Computed values

L12 PdCu3 (Pm-3m), +2% biaxial strain in the (111) plane, other dimensions held
functional: DFT (PBEsol)
DOS within ~0.2 eV of EF: 0.381 states/eV per atom
average band velocity magnitude at EF: 6.246 10⁵ m/s
E(ε) − E(0): 11.79 meV/atom
mean in-plane normal stress in the tension-positive convention: 7.240 GPa